[HSEsol] AlB2P3 [P3m1], (11-20) surface, 6.8 Å film: calculated min. direct gap = 1.477 eV
[GGA-PBEsol] CoBi2SnO6 [R3], neutral Bi vacancy (site 2 of 2), 30-atom cell, from the pure elements: E_form = 2.1 eV